Calculations on trigonal Zn8HfSc3 in P3m1 with r2SCAN yield a bulk modulus B_0 of 98 GPa.